DFT results

r2SCAN meta-GGA predicts that the (100) surface of Ba2SmReO6 (space group Fm-3m) (ending in O over 2 Ba) has a work function φ of 1.8 eV. HSE06 hybrid DFT predicts that a random alloy of Ge0.25Sn0.75Se (space group Pnma) has a theoretical band gap of 1.1 eV. r2SCAN meta-GGA predicts that dilute-limit Al incorporation in rhombohedral MoB2 (remark: it replaces Mo; with a chemical potential of -1.35 eV for the replaced atom) has an enthalpy of solution from the pure element of 0.27 eV. r2SCAN with HSE06 band edges gives Gd on Ca's site in CaMg(AsO4)F (space group C2/c) a N_unpaired (excluding 4f, q = +1) of 0.00, a N_unpaired (excluding 4f, q = 0) of 1 and a N_unpaired (excluding 4f, q = -1) of 0.00. HSE06 hybrid DFT gives Cu on Mg's site in Mg3P2 (space group Ia-3) a (+2/+1) thermodynamic transition level above the valence band edge of 0.15 eV, a (+2/+1) thermodynamic transition level below the conduction band edge of 2.09 eV, a (+1/0) thermodynamic transition level above the valence band edge of 0.21 eV, a (+1/0) thermodynamic transition level below the conduction band edge of 2.03 eV, a (0/-1) thermodynamic transition level above the valence band edge of 0.62 eV and a (0/-1) thermodynamic transition level below the conduction band edge of 1.62 eV. r2SCAN meta-GGA predicts that the swedenborgite NaBe4SbO7(10-10) surface (terminated by half a layer of O, with NaBeSbO beneath) has an energy of occupied surface states above the valence band maximum of 1.57 eV, a depth of empty surface states below the conduction band minimum of 0.76 eV and a half the trace of the surface stress tensor (tensile positive) of 0.8 N/m. r2SCAN with HSE06 band edges gives H in an interstitial position in BaGeTeO6 (space group P312, No. 149) (in the growth that favours it most) a formation energy at the VBM for charge state +1 of -2.07 eV, a formation energy at the VBM for charge state 0 of 2.09 eV and a formation energy at the VBM for charge state -1 of 6.04 eV. r2SCAN+U+rVV10 gives CaMnCl6 (space group C2) a nearest-neighbour bond length d(Mn–Cl) of 2.29 angstrom and a nearest-neighbour bond length d(Ca–Cl) of 2.70 angstrom. r2SCAN meta-GGA gives Al on Hf's site next to Ga on Hf's site in HfZrO4 (space group Pc) (an ordered alloy) (remark: the host may rearrange around Al_Hf–Ga_Hf(0)) a metastable (0/-1) thermodynamic transition level above the valence band edge of 1.02 eV. r2SCAN meta-GGA gives the monoclinic Ni3Se4(001) surface (Se-terminated, with Ni beneath) an outward relaxation of surface Se atoms relative to the slab center of 0.04 angstrom. r2SCAN+rVV10 predicts that a random alloy of Zr0.852Te0.148Se2 (space group P-3m1) has a mixing energy per atom (ΔE_mix) of 6.9 meV atom⁻¹, a regular-solution interaction parameter of 0.163 eV per shared site, a ρ of 5.42 g/cc and a relative volume deviation from Vegard's law of 0.5 %. r2SCAN with HSE06 band edges predicts that F in an interstitial position in cubic diamond (C) (in the growth that favours it most) has a formation energy at the VBM for charge state +1 of 10.59 eV and a formation energy at the VBM for charge state 0 of 13.98 eV. r2SCAN+rVV10 with HSE06 band edges predicts that a Sn dopant on an In site in Ag2InGaSe4 (space group I-4, No. 82) (in the growth that favours it most) has a formation energy for E_F in the middle of the band gap of 0.29 eV. HSE06 hybrid DFT gives a pair made of a C dopant on an Al site and a Zn dopant on an Al site in sapphire (Al2O3) (remark: C_Al–Zn_Al(-3) has rearranged away from the named sites; the host may rearrange around C_Al–Zn_Al(-3); the host may rearrange around C_Al(-2)) a binding energy E_b for C_Al (q = -2) + Zn_Al (q = -1) -> (C_Al–Zn_Al) (q = -3) (energy released on pairing) of 0.11 eV. r2SCAN+rVV10 gives a neutral Te vacancy in In4Te3 (space group Pnnm) (site 4g at 0.36 0.78 0, Te-rich) an E_form of 2.0 eV. r2SCAN meta-GGA predicts that the arsenopyrite-type RhP2(010) surface (P-terminated, with Rh beneath) has a theoretical E_g,surf of 0.00 eV.